DFT results

Hf2Ti3VN6 in Cm, #8 / PBE / DOS within ~0.4 eV of E_F 0.409 states/eV per atom